Calculated properties

tetragonal CsLiMgPo2 in I-4m2 by r²SCAN+rVV10 => formation energy -1.1 eV atom⁻¹